First-principles data

YSc₂AlN₄ in P2/m, #10 by LAK => electron effective mass 0.30 m_e
CoWP in Pnma, (010) surface, 3.8 Å film by PBEsol => work function 4.6 eV
ordered CuIn₀.₅Ga₀.₅Se₂ in I4̄, #82, substitutional Si on the Ga site, substitution level 1/4 by MACE-MPA-0 (machine-learned potential) => substitution energy 1.3 eV
ordered InSe₀.₅S₀.₅ in P3m1, #156, two-dimensional (2D) nanosheet, 4-layer stack by HSE06@PBE (remark: doubtful) => electron affinity 4.4 eV
AgSrN in P4₂/mmc, #131, substitutional C on the N site, substitution level 1/8 by PBE => lattice constant a 4.098 Å, lattice constant c 7.268 Å, mean distance from the doped site to its 2 nearest neighbours 2.010 Å, change in volume per atom 0.682 %
ordered W₀.₅Mo₀.₅N in P6₃/mmc, #194, substitutional O on the N site, substitution level 1/16 by LDA (remark: doubtful: it includes the strain energy of another functional's geometry) => substitution energy -0.2 eV
LiZrTa in P6₃/mmc, #194 by optB86b-vdW => computed band gap 0.0 eV
Sr2ZrSnO6 in P4/mbm, (100) surface, 5.8 Å film by r²SCAN => electron affinity 2.3 eV